orthorhombic CaLa₃Bi₂ (space group Immm) / r2SCAN / mass per unit volume: 7.03 g cm⁻³ / energy relative to competing phases: 73 meV/atom / cohesive energy (E_coh): 3.92 eV/atom / density of states at the Fermi level: 0.95 per eV per atom
monoclinic Mg₂MnWO₆ (space group Pc) / r2SCAN+U / mass per unit volume: 6.08 g cm⁻³ / energy relative to competing phases: 43 meV/atom